First-principles data

At the r²SCAN+U level, titanium sesquioxide [Pbcn] shows a net magnetization of 0.00 μB/atom.
According to SCAN, zinc-blende cuprous chloride has a net magnetization of 0.00 μB/atom.
At the r²SCAN+rVV10 level, YSe2F [Pmmm] shows a net magnetization of 0.00 μB/atom.
At the r2SCAN level, CrIr2Ag [P4/mmm] shows a net magnetization of 0.18 μB/atom.